Simulation summary

Experimentally, unstrained PbO2 (plattnerite, P42/mnm) has a refractive index of 2.3 (at 671 nm, nearly opaque, no birefringence seen). With SCAN+rVV10, we obtain for plattnerite (PbO2) (under biaxial strain of +3% in the (001) plane, other dimensions fixed) an optical reflectance for 589 nm light of 20.80 %, a refractive index n (λ = 589 nm) of 2.454, an imaginary refractive index (589 nm) of 0.681, a refractive index n (λ = 193 nm) of 1.778 and an imaginary refractive index (193 nm) of 0.765. With GGA-PBEsol, we obtain for Cu4S3 (space group #141) an optical reflectance for 589 nm light of 32.20 %, a refractive index n (λ = 589 nm) of 2.384, an imaginary refractive index (589 nm) of 1.617, a refractive index n (λ = 193 nm) of 1.729 and an imaginary refractive index (193 nm) of 1.144. Calculations on P2S3 (space group P21/m) with r²SCAN+D4 yield an optical reflectance for 589 nm light of 53.23 %, a refractive index n (λ = 589 nm) of 3.595, an imaginary refractive index (589 nm) of 3.104, a refractive index n (λ = 193 nm) of 1.656 and an imaginary refractive index (193 nm) of 1.792. Calculations on YAu4Hg2 (space group #139) with GGA-PBEsol yield an optical reflectance for 589 nm light of 64.53 %, a refractive index n (λ = 589 nm) of 2.379, an imaginary refractive index (589 nm) of 3.925 and an imaginary refractive index (193 nm) of 1.605. In the lab, unstrained FeWO4 (ferberite, P2/c) shows a refractive index of 2.4 (at 671 nm). Calculations on wolframite-type FeWO4 (biaxial ε_∥ = +2.25%, (001) plane) with SCAN yield an optical reflectance for 589 nm light of 14.83 %, a refractive index n (λ = 589 nm) of 2.237, an imaginary refractive index (589 nm) of 0.166, a refractive index n (λ = 193 nm) of 1.799 and an imaginary refractive index (193 nm) of 1.129. With rev-vdW-DF2, we obtain for VSn2TaTe7Se (space group #6) (4 GPa) an optical reflectance for 589 nm light of 50.97 %, a refractive index n (λ = 589 nm) of 3.073, an imaginary refractive index (589 nm) of 2.912, a refractive index n (λ = 193 nm) of 1.174 and an imaginary refractive index (193 nm) of 2.148. With GGA-PBEsol, we obtain for WCoCu (space group #107) (at the lattice parameters of WRuCu) an optical reflectance for 589 nm light of 57.66 %, a refractive index n (λ = 589 nm) of 4.095, a refractive index n (λ = 193 nm) of 1.201 and an imaginary refractive index (193 nm) of 2.110. With TASK, we obtain for PbSn2ZnTe4 (space group #25) an optical reflectance for 589 nm light of 48.91 %, a refractive index n (λ = 589 nm) of 3.804, an imaginary refractive index (589 nm) of 2.589, a refractive index n (λ = 193 nm) of 1.181 and an imaginary refractive index (193 nm) of 1.553.